{"formula": "Rb₃Ag₂PdBr₉", "sg": "P3̄m1", "xc": "r2SCAN+rVV10", "permittivity at 633 nm (ε1)": -1.4, "permittivity at 633 nm (ε2)": 3.4}
{"formula": "Mn₁₇S₁₈", "sg": "R3̄m", "xc": "r2SCAN", "formation energy [eV per atom]": -1.05}
{"formula": "Ti₃Cu", "sg": "P4/mmm", "xc": "r2SCAN", "resistivity times mean free path along worst axis [×10⁻¹⁶ Ω m²]": 23.0}
{"formula": "Mg₇In₆", "sg": "R3̄m", "xc": "r2SCAN", "reflectance (450 nm) [%]": 88, "reflectance (550 nm) [%]": 88, "reflectance (633 nm) [%]": 88, "reflectance (650 nm) [%]": 88}
{"formula": "Pt₅Sn", "sg": "C2/m", "xc": "r2SCAN", "electrons per atom (filled shells, Pt 5d)": 9.0, "band centre from the Fermi level (filled shells, Pt 5d) [eV]": -3.29, "electrons per atom (filled shells, Sn 5s)": 1.3, "band centre from the Fermi level (filled shells, Sn 5s) [eV]": -8.79, "electrons per atom (filled shells, Sn 5p)": 2.6, "band centre from the Fermi level (filled shells, Sn 5p) [eV]": -5.20}
{"formula": "CoNiSi₄", "sg": "P4/mmm", "xc": "r2SCAN", "interband ε2 (0.5 eV)": 20, "interband ε2 (0.75 eV)": 25, "interband ε2 (1 eV)": 7.9, "interband ε2 (1.25 eV)": 4.8, "interband ε2 (1.5 eV)": 4.5, "interband ε2 (2 eV)": 6.5}
{"formula": "ScFe₄B", "sg": "P6/mmm", "xc": "r2SCAN", "states at the Fermi level [per eV per atom]": 0.38}
{"formula": "ordered Ba₀.₅Ca₀.₅Te", "sg": "Pmmn", "xc": "r2SCAN+rVV10", "electron mass (along a) [m_e]": 0.36, "electron mass (along b) [m_e]": 0.40, "electron mass (along c) [m_e]": 0.40}
{"formula": "Y₂Sc₃Se₆", "sg": "C2/m", "xc": "r2SCAN", "field gradient Vzz (Y) [×10²¹ V/m²]": 0.42, "field gradient's asymmetry (Y)": 0.07}
{"formula": "Ti₄Mo₃Ir", "sg": "Pmmm", "xc": "r2SCAN", "states at the Fermi level [per eV per atom]": 1.11}
{"formula": "NaVO(PO4)", "sg": "Pnma", "xc": "r2SCAN+U", "elastic constant (C44) [GPa]": 74.0, "elastic constant (C55) [GPa]": 64.2, "elastic constant (C66) [GPa]": 64.5}
{"formula": "PbYIO₆", "sg": "P3̄1c", "xc": "r2SCAN", "volume [Å³ per atom]": 15.4}
{"formula": "NiAlSi", "sg": "R3̄m", "xc": "r2SCAN", "nearest neighbours (Ni–Al) [Å]": 2.37, "nearest neighbours (Ni–Si) [Å]": 2.38}
{"formula": "C₁₀H₁₀CaO₈S₂", "sg": "P1̄", "xc": "r2SCAN+rVV10", "bulk over shear modulus": 3.85, "longitudinal sound speed [km/s]": 4.52, "transverse sound speed [km/s]": 1.98, "mean sound speed [km/s]": 2.24, "Debye temperature [K]": 302, "minimum lattice thermal conductivity [W/(m K)]": 0.97}
{"formula": "Ca5Si2O8(CO3)", "sg": "P21/c", "xc": "r2SCAN", "bulk over shear modulus": 1.69, "longitudinal sound speed [km/s]": 7.03, "transverse sound speed [km/s]": 4.04, "mean sound speed [km/s]": 4.49, "Debye temperature [K]": 572, "minimum lattice thermal conductivity [W/(m K)]": 1.5}
{"formula": "Y₅ScIn₄", "sg": "P4/mmm", "xc": "r2SCAN", "electrons per atom (filled shells, Y 4d)": 2.1, "band centre from the Fermi level (filled shells, Y 4d) [eV]": -1.68, "electrons per atom (filled shells, Sc 3d)": 1.7, "band centre from the Fermi level (filled shells, Sc 3d) [eV]": -0.75, "electrons per atom (filled shells, In 5s)": 1.2, "band centre from the Fermi level (filled shells, In 5s) [eV]": -5.83}